Calculated properties

Compound	Space group	System	Functional	Remark	WF [eV]
Co2Si3	P-3m1	(0001) surface, 18.5 Å film	DFT-r2SCAN	-	4.85
Ru3Ta(0001) surface	P63/mmc, hexagonal	slab thickness = 8.7 Å	DFT-r2SCAN	-	4.55
NbIr	Pmma	(100) surface, 13.7 Å film	rev-vdW-DF2	-	4.57
1T-tantalum ditelluride	P-3m1, trigonal	sheet, layer number N = 1	DFT (LDA)	-	4.64
GaInYLa(110) surface	F-43m, cubic	slab thickness = 5.3 Å	r2SCAN+SOC	-	3.10
Al5PtRh4(110) surface	P4/mmm, tetragonal	slab thickness = 8.3 Å	DFT-r2SCAN	-	4.79
Sc2C (discandium carbide)	P-3m1, trigonal	(11-20) face, slab thickness = 9.9 Å	SOGGA	-	2.99
ordered GaTe0.5S0.5	-	substitutional Cd impurity at the Ga site (CdGa) (next to 1 Ga and 3 Te) in a sheet, substituted fraction x = 1/18	MS-PBEl	doubtful	4.81
Ti6CSb2	Fm-3m	(111) surface, 19.1 Å film	DFT (LDA)	-	3.80
AlCo3Mn2(010) surface	Cmmm, orthorhombic	slab thickness = 17.8 Å	optB88-vdW	-	4.70
Nb2ZnAl3	P63/mmc	(10-10) surface, 4.4 Å film	optB88-vdW	-	4.62
AlLa2Si(110) surface	P21/m, monoclinic	slab thickness = 10.0 Å	r2SCAN+SOC	-	2.68
AlPtCa	-	(100) film, ca. 7 Å thick, outermost aluminum exchanged for gallium	DFT (LDA)	-	4.18
Co3Mn3Si2(11-20) surface	R3m, rhombohedral	slab thickness = 5.9 Å	DFT (LDA)	-	4.31
Sr3MgIn	Cmcm	(001) surface, 8.7 Å film	DFT-r2SCAN	-	2.94
Zn2CuY3(101) surface	P4/mmm, tetragonal	slab thickness = 6.6 Å	DFT-PBEsol	-	3.67